MgZn6Se5Te2 (space group R3m) (-0.8% biaxial strain in the (0001) plane) was studied in PET-OMAD-S (machine-learned potential), where its total energy per atom referenced to zero strain equals 1.041 meV/atom and its average of the two in-plane principal stresses (tension taken as positive) equals -0.858 GPa.

As<sub>2</sub>CdLaLi (space group P3m1) ((0001) in-plane biaxial strain of +1.5%) was studied in PET-OMAD-S (machine-learned potential), where its total energy per atom referenced to zero strain equals 3.197 meV/atom and its average of the two in-plane principal stresses (tension taken as positive) equals 1.440 GPa.

BiLa<sub>2</sub>O<sub>4</sub>Te<sub>2</sub>Y (space group Amm2) (under uniaxial strain of -1% in the [010] direction) was studied in MACE-MPA-0 (machine-learned potential), where its total energy per atom referenced to zero strain equals 0.827 meV/atom and its tension-positive uniaxial stress equals -1.243 GPa.

hexagonal La2O3 (space group P-3m1) (+3% shear strain between [1-100] and [0001]) was studied in r²SCAN+SOC, where its total energy per atom referenced to zero strain equals 2.986 meV/atom and its tangential stress equals 1.947 GPa.

Within MACE-MPA-0 (machine-learned potential), Co2Ag3Al2 (space group C2/m) (-2.4% biaxial strain in the (001) plane, other dimensions held) is found to have a total energy per atom referenced to zero strain of 14.11 meV/atom and an average of the two in-plane principal stresses (tension taken as positive) of -6.944 GPa.

Ge<sub>3</sub>PbSSe<sub>3</sub> (space group Cm) (under uniaxial strain of -1.5% in the [010] direction) was studied in vdW-DF2, where its total energy per atom referenced to zero strain equals 0.851 meV/atom and its tension-positive uniaxial stress equals -0.620 GPa.

L10 CoPt (space group P4/mmm) (+3.38% shear strain between [100] and [001]) was studied in SevenNet-0 (machine-learned potential), where its total energy per atom referenced to zero strain equals 4.622 meV/atom and its tangential stress equals 3.221 GPa.

Within r2SCAN, CuScSeTe (space group R3m) (under uniaxial strain of -4.5% in the [11-20] direction) is found to have a total energy per atom referenced to zero strain of 8.504 meV/atom and a tension-positive uniaxial stress of -2.146 GPa.

Within MACE-MPA-0 (machine-learned potential), NiSiV (space group Pnma) (under uniaxial strain of -2.4% in the [001] direction) is found to have a total energy per atom referenced to zero strain of 4.343 meV/atom and a tension-positive uniaxial stress of -4.921 GPa.

M'-type lutetium orthotantalate ((010) plane strained biaxially by +1.5%, remaining dimensions unchanged) was studied in PET-MAD-S 1.6+D3(BJ) (machine-learned potential), where its total energy per atom referenced to zero strain equals 7.179 meV/atom and its average of the two in-plane principal stresses (tension taken as positive) equals 6.321 GPa.

cobalt monoboride (space group I4<sub>1</sub>/amd) ((001) in-plane biaxial strain of +1%) was studied in MACE-MPA-0 (machine-learned potential), where its total energy per atom referenced to zero strain equals 2.083 meV/atom and its average of the two in-plane principal stresses (tension taken as positive) equals 4.215 GPa.

Within EAM (force field), CoFe<sub>3</sub>Ni<sub>2</sub>Pt<sub>2</sub> (space group Pmmm) (under uniaxial strain of +0.75% in the [100] direction) is found to have a total energy per atom referenced to zero strain of 0.149 meV/atom and a tension-positive uniaxial stress of 0.539 GPa.

NbO<sub>6</sub>Rb<sub>2</sub>Ta (space group Imm2) (+1.12% shear deformation between [010] and [100]) was studied in PET-MAD-S 1.6 (machine-learned potential), where its total energy per atom referenced to zero strain equals 0.528 meV/atom and its tangential stress equals 1.102 GPa.

AlBPSb (space group Pm) ((001) in-plane biaxial strain of -2%) was studied in r2SCAN, where its total energy per atom referenced to zero strain equals 8.445 meV/atom and its average of the two in-plane principal stresses (tension taken as positive) equals -3.112 GPa.

Within optPBE-vdW, paraelectric barium monoaluminate ((0001) in-plane biaxial strain of -1.2%) is found to have a total energy per atom referenced to zero strain of 2.797 meV/atom and an average of the two in-plane principal stresses (tension taken as positive) of -2.247 GPa.

ordered Cd<sub>0.25</sub>Hg<sub>0.75</sub>S (space group P-43m) ((110) in-plane biaxial strain of +3%) was studied in Stillinger-Weber (force field), where its total energy per atom referenced to zero strain equals 15.59 meV/atom and its average of the two in-plane principal stresses (tension taken as positive) equals 3.253 GPa.

Cu<sub>2</sub>In<sub>3</sub>Ti<sub>3</sub> (space group P-62m) ((0001) in-plane biaxial strain of -0.8%) was studied in SevenNet-l3i5 (machine-learned potential), where its total energy per atom referenced to zero strain equals 0.816 meV/atom and its average of the two in-plane principal stresses (tension taken as positive) equals -0.924 GPa.

Within r2SCAN, α-silver antimony disulfide (space group C2/c) ((100) in-plane biaxial strain of -1.2%) is found to have a total energy per atom referenced to zero strain of 0.867 meV/atom and an average of the two in-plane principal stresses (tension taken as positive) of -0.453 GPa.

Within SevenNet-0 (machine-learned potential), Fe6Pt5Ni (space group Immm) (+2% biaxial strain in the (100) plane) is found to have a total energy per atom referenced to zero strain of 5.067 meV/atom and an average of the two in-plane principal stresses (tension taken as positive) of 2.931 GPa.

Cd<sub>5</sub>Sc<sub>4</sub>Ti (space group P4/mmm) ((110) in-plane biaxial strain of +0.5%) was studied in PET-OMat-S (machine-learned potential), where its total energy per atom referenced to zero strain equals 0.484 meV/atom and its average of the two in-plane principal stresses (tension taken as positive) equals 0.717 GPa.

Within r2SCAN, AgBa<sub>2</sub>O<sub>6</sub>Sb (space group I4/m) (+2.4% axial strain along [001] at fixed cross-section) is found to have a total energy per atom referenced to zero strain of 3.051 meV/atom and a tension-positive uniaxial stress of 2.731 GPa.

S<sub>2</sub>Sc<sub>2</sub>Se (space group Immm) (+4.5% shear deformation between [001] and [100]) was studied in SCAN+rVV10, where its total energy per atom referenced to zero strain equals 6.341 meV/atom and its tangential stress equals 2.077 GPa.

Mo2W2S7Te (space group P3m1) (+1.6% uniaxial strain along [11-20], other dimensions held) was studied in r²SCAN+D3(BJ), where its total energy per atom referenced to zero strain equals 3.153 meV/atom and its tension-positive uniaxial stress equals 3.488 GPa.

Within PET-OMat-S (machine-learned potential), As<sub>2</sub>Ca<sub>2</sub>Cl<sub>2</sub>OTi<sub>2</sub> (space group I4/mmm) ((001) in-plane biaxial strain of +1.5%) is found to have a total energy per atom referenced to zero strain of 4.828 meV/atom and an average of the two in-plane principal stresses (tension taken as positive) of 2.572 GPa.